Computed values

We ran AM05 on Al4ZrGeO10 (#38) and found that its effective mass of electrons is 0.57 m_e. We ran LDA+U on H4MnO2Cl2 (#12) (-1.5% [001] uniaxial strain) (remark: not the ground state) and found that its effective mass of electrons is 0.42 m_e. We ran GAM on C26H34N4 (#2) (external pressure of 1 GPa) and found that its effective mass of electrons is 2.41 m_e. When C14H18Br2At2N2 (#2) (-0.75% [100] uniaxial strain) is calculated with PBEsol (remark: doubtful: the cell isn't fully relaxed), the effective mass of electrons is 3.54 m_e. We ran PBEsol on CdIn2SiO6 (#146) and found that its effective mass of electrons is 0.20 m_e. We ran LDA on Li5PSe (P4/mmm) (on the lattice of Li5PS) and found that its effective mass of electrons is 0.49 m_e. When ordered Sc0.6In0.2Al0.2N (#160) (external pressure of 6 GPa) is calculated with rev-vdW-DF2, the effective mass of electrons is 0.47 m_e. We ran HSE06 on Y3NbO7 (Cmcm) (+0.8% biaxial strain in the (001) plane) (remark: doubtful) and found that its effective mass of electrons is 1.44 m_e.